Calculated properties

* pristine TiN(100), reaction C7H5O2* → C7H5O* + O* at a full inhibitor layer of benzoic acid (bound by PhCOOH → C7H5O2* + ½ H2; 5.6 per nm²), in-plane cell area 1.78 nm²: transition-state theory on r²SCAN+rVV10 (remark: this method missed its lab check on layers' densities and losses; the products may lie far above their lowest places; with estimated vibrations) log10(k_−1/s⁻¹) for the reverse step at 250 °C 9.5
* bare Ru(0001), reaction [C6H8]H* + RuO4 → [C6H8]ORuO2(OH)* at a full inhibitor layer of 1-hexyne (bound by BuCCH → C6H9* + ½ H2; 6.3 per nm²), 1.57 nm² cell, gas at 10 Pa: transition-state theory on rev-vdW-DF2//r²SCAN+rVV10 (remark: not checked against measurements; an unconfirmed saddle; with estimated vibrations) log10(k_−1/s⁻¹) for the reverse step at 250 °C -4.1, log10 of the reactive sticking coefficient at 250 °C -9.6
* hydroxylated monoclinic ZrO$_2$($\bar{1}$11) facet bearing 4.5 bridging OH groups per square nanometer, reaction O-H* + HfCp2Cl2 → O-Hf(C5H5)Cl2* + CpH (HfCp2Cl2 = dichlorobis(cyclopentadienyl)hafnium), 1.33 nm² supercell, gas pressure 10 Pa: transition-state theory on optB88-vdW//r²SCAN+rVV10 (remark: r2SCAN+rVV10 missed its lab check on sticking probabilities; a higher saddle may lie on the way; a lower path may exist; other bonds change too) log10(k_−1/s⁻¹) for the reverse step at 250 °C 9.1, log10 of the reactive sticking coefficient at 250 °C -0.1
* hydroxylated (0001) surface of hexagonal La$_2$O$_3$ with 10.0 OH groups per nm², reaction MoCl5 → MoCl4* + Cl*, 1.20 nm² supercell, gas pressure 10 Pa: transition-state theory on rev-vdW-DF2//r²SCAN+rVV10 (remark: this method missed its lab check on sticking probabilities; a higher saddle may lie on the way; a lower path may exist; other bonds change too; the slab has a lower form; the surface has many forms, and lower ones may exist) log10(k_−1/s⁻¹) for the reverse step at 250 °C 10.0